Calculations on the (100) surface of Pd4AuIn [C2/m] (16.8 Å film) with HISS (remark: doubtful) yield a DOS near E_F (about ±0.2 eV) of 0.272 states/eV per atom. With AM05, we obtain for a (110) slab of orthorhombic Sr3Cu2Ge3 [Cmcm, #63] (7.9 Å film) a DOS near E_F (about ±0.2 eV) of 0.760 states/eV per atom. Calculations on a sheet of Ga2S2Te [R-3m] (1 layer) with r2SCAN+D4 yield a DOS near E_F (about ±0.2 eV) of 0.217 states/eV per atom. With PBEsol, we obtain for a (001) slab of orthorhombic Pt5Cu6Zn [Immm, #71] (5.7 Å film) a DOS near E_F (about ±0.2 eV) of 0.584 states/eV per atom. Calculations on the (10-10) surface of HfNiGa [P-62m] (17.6 Å film) with PBEsol yield a DOS near E_F (about ±0.2 eV) of 0.498 states/eV per atom. Calculations on the (100) surface of CaTi2Ir2 [I4/mmm] (6.3 Å film) with r2SCAN yield a DOS near E_F (about ±0.2 eV) of 0.957 states/eV per atom. Calculations on the (001) surface of Au2Ag3 [C2/m] (4.5 Å film) with MS1 yield a DOS near E_F (about ±0.2 eV) of 0.227 states/eV per atom. With r2SCAN+rVV10, we obtain for cubic MgRuCoSi [F-43m, #216] a DOS near E_F (about ±0.2 eV) of 0.398 states/eV per atom and an average band velocity magnitude at E_F of 5.810 10⁵ m/s. Calculations on a (001) slab of tetragonal RhIn4 [P4/mmm, #123] (17.9 Å film) with PBEsol yield a DOS near E_F (about ±0.2 eV) of 0.499 states/eV per atom. With vdW-DF-C09, we obtain for Sc5Pt4Ga [P4/mmm] a DOS near E_F (about ±0.2 eV) of 0.613 states/eV per atom. Calculations on rhombohedral SrNiCu2 [R-3m, #166] with WC yield a DOS near E_F (about ±0.2 eV) of 0.485 states/eV per atom and an average band velocity magnitude at E_F of 4.991 10⁵ m/s. With r2SCAN, we obtain for a (010) slab of monoclinic RhCo4Pt3 [C2/m, #12] (5.3 Å film) a DOS near E_F (about ±0.2 eV) of 0.839 states/eV per atom, a DOS spin polarization near E_F of -60.73 % and a largest local magnetic moment (spin contribution) of 2.256 μ_B. Calculations on a (100) slab of orthorhombic Sr2Au2Al [Fdd2, #43] (8.1 Å film) with r2SCAN+D4+SOC yield a DOS near E_F (about ±0.2 eV) of 0.473 states/eV per atom. Calculations on a (110) slab of monoclinic CoPt2Ge4 [C2/m, #12] (9.5 Å film) with r2SCAN+rVV10 yield a DOS near E_F (about ±0.2 eV) of 0.378 states/eV per atom. Calculations on a (11-20) slab of trigonal Zr4Sb2AsP [P-3m1, #164] (3.8 Å film) with vdW-DF-C09 yield a DOS near E_F (about ±0.2 eV) of 0.573 states/eV per atom. With HSE06, we obtain for a (110) slab of tetragonal TiIr2In [P4/mmm, #123] (10.5 Å film) a DOS near E_F (about ±0.2 eV) of 0.465 states/eV per atom. With BEEF-vdW, we obtain for a (001) slab of orthorhombic Sc5BiSe4 [Immm, #71] (9.7 Å film) a DOS near E_F (about ±0.2 eV) of 0.799 states/eV per atom. With mBEEF, we obtain for a (10-10) slab of hexagonal Y3PdAl3Si2 [P-62m, #189] (11.8 Å film) a DOS near E_F (about ±0.2 eV) of 0.255 states/eV per atom. With r2SCAN+rVV10, we obtain for a (010) slab of orthorhombic MgTi4N5 [Immm, #71] (6.3 Å film) a DOS near E_F (about ±0.2 eV) of 0.290 states/eV per atom. Calculations on tetragonal BaRu2BP [I4mm, #107] with TM yield a DOS near E_F (about ±0.2 eV) of 0.240 states/eV per atom. With GAM, we obtain for monoclinic HfTaSe2Te2 [Cm, #8] a DOS near E_F (about ±0.2 eV) of 0.460 states/eV per atom. With HSE06, we obtain for the (010) surface of Au4Cu5Zn [C2/m] (5.8 Å film) a DOS near E_F (about ±0.2 eV) of 0.273 states/eV per atom. Calculations on a (111) slab of cubic Sc2Rh6B [Fm-3m, #225] (18.3 Å film) with MS1 yield a DOS near E_F (about ±0.2 eV) of 0.721 states/eV per atom. With PBEsol, we obtain for a (110) slab of tetragonal Ca3Pd2Au [P4/mmm, #123] (7.4 Å film) a DOS near E_F (about ±0.2 eV) of 0.315 states/eV per atom. With PBEsol, we obtain for a (100) slab of tetragonal PdCo2Ge2 [P4/mbm, #127] (10.2 Å film) a DOS near E_F (about ±0.2 eV) of 0.726 states/eV per atom, a DOS spin polarization near E_F of -12.21 % and a largest local magnetic moment (spin contribution) of 1.008 μ_B. Calculations on a (11-20) slab of hexagonal NiSn [P63/mmc, #194] (13.7 Å film) with r2SCAN yield a DOS near E_F (about ±0.2 eV) of 0.538 states/eV per atom. Calculations on a (010) slab of monoclinic Y2IrSi2 [C2/m, #12] (8.3 Å film) with r2SCAN yield a DOS near E_F (about ±0.2 eV) of 0.571 states/eV per atom. Calculations on a (10-10) slab of trigonal Co5Pd [P-3m1, #164] (8.8 Å film) with optPBE-vdW yield a DOS near E_F (about ±0.2 eV) of 1.164 states/eV per atom, a DOS spin polarization near E_F of -74.03 % and a largest local magnetic moment (spin contribution) of 1.921 μ_B. Calculations on TiNi5 [Cmmm] with MS-PBEl yield a DOS near E_F (about ±0.2 eV) of 1.081 states/eV per atom. With rMGGAC, we obtain for the (100) surface of LaRhSiN [P4/nmm] (7.9 Å film) a DOS near E_F (about ±0.2 eV) of 0.323 states/eV per atom. With HSE06, we obtain for monoclinic La3PdZn [C2/m, #12] a DOS near E_F (about ±0.2 eV) of 0.720 states/eV per atom. With r2SCAN, we obtain for a thin (010)-oriented layer of Sr4RhAg (about 14 Å thick (on the ordered crystal's own axes), with Ca for the outermost Sr) a DOS near E_F (about ±0.2 eV) of 0.629 states/eV per atom.